Simulation summary

Calculations on the reaction C2H5S* → C2H4 + S* + H* at a full inhibitor layer of diethyl sulfide (bound by Et2S → C2H5S* + C2H5*; 2.2 per nm²) on clean TiN(100) (slab cell with a surface area of 1.78 nm²) with r2SCAN+rVV10 yield a length of the new H-N bond in the product of 1.05 Å.